Simulation summary

- aluminum nitride (AlN) [#186], ordered alloy with Sc on 1 of 2 Al sites, wurtzite phase, neutral P3m1 AlScN2 cell with complete (0001) layers of Sc, sheared on the (10-10) plane in the [-12-10] direction, remaining stresses relaxed to zero: r2SCAN min. Al-N distance at max. stress (neighbors defined at zero strain) 1.87 Å, maximum Al–N bond length at peak stress (bonds as defined in the unstrained crystal) 2.05 Å, min. Sc-N distance at max. stress (neighbors defined at zero strain) 2.02 Å, maximum Sc–N bond length at peak stress (bonds as defined in the unstrained crystal) 2.16 Å
- gaseous [Al(NMe2)3]2: PBE0-D3(BJ) shortest Al-N bond length (center to ligand) 1.799 Å, longest Al-N bond length, centre to ligand 1.973 Å, q_IAO of the central Al 1.16 e, Bader charge of the central Al atom 2.47 e, M–M distance, where M is the central atom 2.794 Å